Q: What does PET-MAD-S 1.6 (machine-learned potential) give for Pd6Sn2Si (space group #189)?
A: The bulk modulus B is 136 GPa.

Q: What does r2SCAN give for In2Ga2Al2PN5 (space group #5) (remark: doubtful)?
A: The hole eff. mass (directional harmonic avg.) is 0.877 m₀.

Task: estimate the r2SCAN result for Ba3ScTi2O9 (space group #164) (remark: doubtful).
Answer: magnetic moment 0.07 μB/atom

Task: estimate the r²SCAN+D3(BJ) result for VPt3S8 (space group #164).
Answer: unit-cell edge length a 3.503 angstrom and cell length c 20.79 angstrom

Task: estimate the r2SCAN result for Fe substituting for Ru (site 3 of 3) in MgY6Ru5 (space group C2/m) (1 in 10).
Answer: unit-cell edge length a 8.478 angstrom, b 14.59 angstrom, cell length c 4.885 angstrom, ⟨dNN⟩ (dopant site, 8-fold coordination) 2.997 angstrom and volumetric strain based on volume per atom 0.843 %

Task: estimate the PBEsol result for the PbFCl-type NdSeF (100) surface (4.0 Å thick layer).
Answer: valence band maximum below the vacuum level 5.54 eV

Task: estimate the r²SCAN+SOC result for Hf_Ta (site 1 of 3) in Ta3Nb2C2N3 (space group #156) (site fraction 1/12) (remark: doubtful: it includes the strain energy of another functional's geometry).
Answer: ΔE_sub 0.24 eV

Task: estimate the LDA result for the (110) surface of Sc2Cu2Sn (space group Cmmm) (11.8 Å film).
Answer: electronic DOS in a window of about ±0.2 eV centered on the Fermi energy 0.769 states/eV per atom